Simulation summary

Task: estimate the r²SCAN+rVV10 result for InTe in Pm-3m.
Answer: occupied Te 5p band center relative to the Fermi level -2.52 eV

Task: estimate the r²SCAN+rVV10 result for AgInBi in F-43m.
Answer: occupied Bi 6s band center relative to the Fermi level -10.98 eV, Bi 6p orbital occupancy per atom 3.3 and occupied Bi 6p band center relative to the Fermi level -3.04 eV

Q: What does DFT-r2SCAN give for LaZrFe2Ge2C in Cm?
A: The occupied C 2p band center relative to the Fermi level is -3.52 eV.

Task: estimate the DFT-r2SCAN result for La2Rh3InAs4 in P-4m2.
Answer: occupied As 4p band center relative to the Fermi level -4.22 eV

Task: estimate the DFT-r2SCAN result for Cu2AlSeS2 in Cc.
Answer: occupied S 3p band center relative to the Fermi level -3.95 eV

Q: What does DFT-r2SCAN give for Y2NiSb2 in P63/mmc?
A: The occupied Sb 5p band center relative to the Fermi level is -2.92 eV.

Task: estimate the r²SCAN+rVV10 result for NbSbTe4 in Cmc21.
Answer: occupied Te 5s band center relative to the Fermi level -11.60 eV, Te 5p orbital occupancy per atom 4.1 and occupied Te 5p band center relative to the Fermi level -3.29 eV

Q: What does r²SCAN+rVV10 give for Y8GeAs3Te4 in R-3m?
A: The occupied Te 5p band center relative to the Fermi level is -4.11 eV.

Q: What does r²SCAN+rVV10 give for CuGaCr4Te8 in F-43m?
A: The occupied Cr 3d band center relative to the Fermi level is -2.46 eV, the Te 5s orbital occupancy per atom is 1.7, the occupied Te 5s band center relative to the Fermi level is -11.56 eV, the Te 5p orbital occupancy per atom is 4.5 and the occupied Te 5p band center relative to the Fermi level is -3.14 eV.

Task: estimate the r²SCAN+rVV10 result for LaSnSe in I4/mmm.
Answer: occupied Sn 5p band center relative to the Fermi level -2.21 eV, Se 4p orbital occupancy per atom 4.5 and occupied Se 4p band center relative to the Fermi level -2.92 eV

Q: What does r²SCAN+rVV10 give for Rb2Np2S5 in Cmce?
A: The occupied S 3p band center relative to the Fermi level is -2.70 eV.

Q: What does DFT-r2SCAN give for U3Ni2P4 in C2/m?
A: The occupied P 3p band center relative to the Fermi level is -3.51 eV.